First-principles data

compound & space group & system & theory & remark & ionization potential (IP) [eV] \\
\hline
Li2Nb2Se3S(11-20) surface & #156 & slab thickness = 5.2 Å & r2SCAN meta-GGA & - & 4.64 \\
CdZn2S3(11-20) surface & #160 & slab thickness = 7.8 Å & r2SCAN meta-GGA & - & 6.38 \\
K2MnGeF6(10-10) surface & #148 & slab thickness = 5.2 Å & HSE06 hybrid DFT & - & 4.75 \\
CdHg2ZnS4(100) surface & #121 & slab thickness = 14.3 Å & HSE06 hybrid DFT & - & 6.97 \\
Hg2Zn3S4Se(010) surface & #8 & slab thickness = 3.9 Å & GGA-PBEsol & - & 5.81 \\
K2HSBr(010) surface & #11 & slab thickness = 7.2 Å & mBEEF & - & 5.18 \\
Y2OS2 & P21/c & (001) surface, 6.7 Å film & r²SCAN+rVV10 & - & 6.23 \\
Cs2NaVO4(010) surface & #11 & slab thickness = 6.1 Å & r2SCAN meta-GGA & - & 4.85 \\
Ga6P2As3Sb(010) surface & #8 & slab thickness = 6.0 Å & GGA-PBEsol & - & 5.23 \\
t-HfO2(100) surface & - & slab thickness = 5.3 Å & r2SCAN meta-GGA & doubtful: the cell's symmetry or starting geometry may have kept it from a lower structure & 4.92 \\
BeHgS2(110) surface & #122 & slab thickness = 3.8 Å & TASK & - & 6.71 \\
Sr2CaIn2As4(010) surface & #12 & slab thickness = 8.5 Å & HSE06 hybrid DFT & - & 3.81 \\
BiSbTe3 & #160 & two-dimensional crystal, 1-layer-thick film & r²SCAN+D3(BJ) & doubtful & 5.25 \\
InSiS3 & #162 & two-dimensional crystal, 3 layers thick & MS1 & - & 6.48 \\
TeSe(010) surface & #19 & slab thickness = 6.6 Å & GGA-PBEsol & - & 4.72 \\
MgHgSe2(010) surface & #8 & slab thickness = 10.7 Å & DFT-LDA & - & 5.94 \\
SrGeF6 & Fm-3m & (110) surface, 5.9 Å film & HSE06 hybrid DFT & - & 10.12 \\
LaTiAlGe2(100) surface & #119 & slab thickness = 4.1 Å & GGA-PBEsol & - & 4.52 \\
Ag2HgGeSe3Te(010) surface & #8 & slab thickness = 12.6 Å & GGA-PBEsol & - & 5.50 \\
InGeS3 & - & two-dimensional crystal & GGA-PBEsol & - & 6.33 \\
Y2Ge3N4O3 & - & thin (100)-oriented layer, slab thickness of about 8 Å, indexed in the ordered cell, N atoms nearest the surface replaced with As & r2SCAN meta-GGA & - & 5.69 \\
RbCaCO3F(11-20) surface & #187 & slab thickness = 10.2 Å & r²SCAN+D3(BJ)-ATM & - & 5.80 \\
ZrP2O6F2 & P-3m1 & sheet, 1 layer & r²SCAN+D3(BJ) & - & 8.30 \\
Cd2HgS2Te & I-4m2 & (100) surface, 6.5 Å film & GGA-PBEsol & - & 5.24 \\
CsNiI3 & P63/mmc & (10-10) surface, 20.5 Å film & GGA-PBEsol & not the ground state & 4.16 \\
CuAlSeTe(010) surface & #9 & slab thickness = 4.1 Å & mTASK & - & 5.55 \\
GeSiO4 & P-421m & (001) surface, 16.7 Å film & DFT-LDA & - & 6.60 \\
Sc2Ir3Ga & P-3m1 & (10-10) surface, 3.8 Å film & HSE06 hybrid DFT & - & 3.28 \\
Li2TlCl3 & - & thin (010)-oriented layer, slab thickness of about 8 Å, indexed in the ordered cell, Tl atoms nearest the surface replaced with Cs & TASK & - & 6.12 \\
In2TeS4(100) surface & #87 & slab thickness = 10.9 Å & WC & - & 5.88 \\
ZnHfN2(110) surface & #122 & slab thickness = 9.9 Å & GGA-PBEsol & - & 3.99 \\
CaTa2O6(010) surface & #12 & slab thickness = 3.8 Å & GGA-PBEsol & - & 7.23 \\